{"compound": "SrTaNb2C6", "space_group": "Cm", "method": "DFT-PBE", "d_min(Sr–first shell) [Å]": 2.714, "longest Sr bond length in the first coordination shell [Å]": 2.799}